crystal; symmetry; system; theory; remark; result
monoclinic HfO2; P21/c; hafnium-site molybdenum, spin state with total moment 1 μB for defect charge -3 and 0 μB for defect charge -4, metastable form of the defect at charge -3; DD-r2SCAN; "one charge is never the lowest (negative U); the host also self-traps holes; such values missed their lab check"; vertical luminescence energy for valence-band hole capture, initial defect charge -4 5.18 eV
4H-SiC; -; tantalum at an interstitial site, spin-polarized, total moment 1 μB at charge state +4 and 0 μB at charge state +3; DD-r2SCAN; "the same atoms are lower as another defect; an unsure charge correction; such values missed their lab check"; "Eem for electron capture at q = +4 (vertical, if radiative) 2.60 eV; vertical optical ionization energy, hole to the valence band, initial charge state +4 0.90 eV"